Simulation summary

When a Pca2_1 ZrO$_{2}$ (111) slab in vacuum (5 cation layers) (polar axis along c, 4 H$_{2}$O adsorbed on each surface and 1 H⁺ transferred from the positive to the negative surface per 46 Å² cell) is calculated with r2SCAN+rVV10 (remark: not checked against measurements; some molecules are loosely bound and turn easily; sensitive to the arrangement of H), the vacuum level difference between the polar faces (positive minus negative) is 0.83 eV and the IE shift vs. bare film (from bulk E$_{v}$, avg. of both faces) is -1.60 eV.
When a Pca2_1 Hf$_{0.5}$Zr$_{0.5}$O$_{2}$ (001) slab in vacuum (6 cation layers) (after uptake of 2 HCl on each of the two surfaces of a 26 Å² cell, polar axis [001], Hf and Zr occupying alternate planes, face polarity assigned from the original cut) is calculated with r2SCAN+rVV10 (remark: not checked against measurements; the film left that phase as it relaxed, and what it became depends on the search; sensitive to the arrangement of H), the vacuum level difference between the polar faces (positive minus negative) is 0.00 eV.
When a Pca2_1 HfO$_{2}$ (111) slab in vacuum (5 cation layers) (polar along c, each face carrying 2 × 2 F in place of 2 O per 45 Å²) is calculated with LDA on r2SCAN+rVV10 geometries (remark: not checked against measurements; it may have no barrier to the lower form; only metastable), the vacuum level difference between the polar faces (positive minus negative) is -1.49 eV.